Computed values

Calculations on BaScGeH (P3m1, #156) (keeping the BaAlGeH lattice) with DFT-PBEsol yield a mean nearest-neighbor separation of 2.262 Å and a mean radius of the first coordination shell around the scandium site of 1.986 Å.
With DFT-PBEsol, we obtain for ordered Hf0.25Ti0.75O2 (C2/m, #12) ([100], [010] shear strain component = +2.25%) a mean nearest-neighbor separation of 1.955 Å, a shortest Ti–neighbor distance in the first coordination shell of 1.930 Å and a longest Ti–neighbour distance in the first coordination sphere of 2.013 Å.
With GW (G0W0@PBE), we obtain for SnO2 (P6222) a computed E_g of 3.95 eV. Measurements on SnO2 (tetragonal, P42/mnm) find a band gap of 3.6 eV.
Calculations on FeCoB (Amm2, #38) (uniaxial [100] strain of +3%) with LAK (remark: doubtful) yield a volume per atom of 9.5 Å3/atom.
With GFN1-xTB (tight binding), we obtain for 27R-SiC an orientationally averaged effective hole mass (harmonic average) of 0.927 m₀. Experimentally, SiC (phase not stated) has a hole mass of 1 m_e (mean value).
With DFT-PBE, we obtain for Au3Pd2Cu2Al2 (P3m1) (+1.5% uniaxial strain along [0001]) a density of states within about 0.2 eV of the Fermi energy of 0.342 states/eV per atom.
With WC, we obtain for CaCu3Zn2 (Cmmm, #65) (-3% (010) biaxial strain) a volume per atom of 14.9 Å3/atom.
With DFT-PBEsol, we obtain for K2TaCl6 (Fm-3m, #225) (uniaxial [110] strain of +1%) a computed E_g of 0.00 eV.
Calculations on MnPO3 (C2/m, #12) with r²SCAN0 yield a computed direct band gap of 6.353 eV and a largest single-site spin moment (m_max) of 4.608 μB.
With PBE0, we obtain for an atomically thin sheet of GaS an electron affinity of 3.33 eV.
Calculations on VTi3Si8 (Pmm2, #25) (keeping the HfTi3Si8 lattice) with DFT-PBEsol yield a density of states within about 0.4 eV of the Fermi energy of 0.417 states/eV per atom.
With PET-OMat-S (machine-learned potential), we obtain for TaSi4C5 (P3m1, #156) (+1.5% (0001) biaxial strain) a volume per atom of 11.5 Å3/atom.
Calculations on ScTiH4 (R-3m) with DFT-PBE yield a ΔH_f of -0.59 eV per atom.
Calculations on CoPd3Ni2Si3 (I-4m2, #119) with SevenNet-l3i5 (machine-learned potential) (remark: without LO-TO splitting) yield a highest optical phonon frequency at Γ of 276 1/cm.
Calculations on CuSnO2 (I4mm, #107) with DFT (LDA) (remark: doubtful) yield a largest single-site spin moment (m_max) of 0.000 μB.
Calculations on Si2N2O (Cmc21) (at 4 GPa) with DFT (LDA) (remark: without LO-TO splitting) yield a highest optical phonon frequency at Γ of 1055 1/cm.